Computed values

Crystal, System, Functional, Remark, Result
Si(100)(2×1) with two F atoms per dimer (one on each Si), "etch step (*O)2(*SiF)SiF + F2(g) → (*O)2SiF2 + *SiF2 (F2 breaking the Si-Si dimer bond; O inserted in two of its back bonds), 1.18 nm² slab model", r2SCAN+rVV10, -, "shift in the out-of-plane dipole per cell relative to the pre-step surface (positive toward vacuum, after reaction and loss of any volatile product) 0.05 e Å"
unpassivated (100) surface of germanium with p(2×2)-ordered asymmetric dimers, "etch step SF4(g) → F (on 1 Ge) + SF3 (on 1 Ge) (SF4 breaking its S-F bond), 1.28 nm² slab model", r2SCAN+rVV10, -, "Δμ⊥ per cell (initial surface → adsorbed products, outward positive) -0.40 e Å"
amorphous SiO2 carrying 2.1 O-bound trimethylsilyl groups and 2.1 OH on each square nanometer, "etch step (*O)3Si(OH) + HCl(g) → (*O)2SiCl(OH) + *OH (HCl breaking the Si-O back bond), reacting Si initially has O nearest neighbors at 1.61, 1.61, 1.62 and 1.65 Å and loses its bond to the one at 1.65 Å, 1.45 nm² cell", r2SCAN+rVV10, one patch of a glass that a learned potential made; one site of one small amorphous model; the reference surface relaxed to a lower form, "Δμ⊥ per cell (initial surface → adsorbed products, outward positive) 0.09 e Å"
slab of AlN(10-10) with one NH2 adsorbed at each top-layer Al site and one H at each top-layer N site, "etch step *Al + *NH2 + HF(g) → *Al-F + NH3(g) (HF turning NH2 into NH3), 0.93 nm² slab model", r2SCAN+rVV10, the saddle covers only a later part of the step, difference in outward supercell dipole between the transition state and the starting surface (TS minus surface) 0.04 e Å
(0001) face of beta-Si3N4 carrying 6.0 OH and 6.0 NH groups per square nanometer, "etch step (*N)2SiF2 + H2O(g) → (*N)SiF2(OH) + *NH (H2O breaking the Si-N back bond; once the site has reacted with 1 HF; the site also has a dative bond to *NH2), 1.50 nm² slab model", r2SCAN+rVV10, "the surface is metastable, as it has a lower form", "Δμ⊥ per cell (initial surface → adsorbed products, outward positive) -0.03 e Å"
"bare Si0.5Ge0.5(100), with buckled dimers (p(2×2))", "etch step CCl4(g) → CCl2 (near the surface, with no covalent bond to it) + Cl (on 1 Ge) + Cl (on 1 Si) (CCl4 breaking its C-Cl bond), 1.22 nm² slab model", r2SCAN+rVV10, one random arrangement of the alloy, "Δμ⊥ per cell (initial surface → adsorbed products, outward positive) -0.32 e Å"